Computed values

Crystal, Space group, Theory, Formation energy [eV per atom]
monoclinic ZrSrSbAsO₈, Cm, TM, -2.2
orthorhombic Cd₃Be₂SSe₄, Imm2, r²SCAN, -0.8